Simulation summary

Calculations on t-ZrO₂ (space group P42/nmc) with 12.5% Ta on the cation sublattice and 3.12% compensating cation vacancies per cation site (σ = 0, single SQS configuration, Zr₂₇Ta₄O₆₄) with GGA-PBEsol (remark: not checked against measurements) yield a computed VBM–CBM gap (counting any defect levels) of 3.57 eV.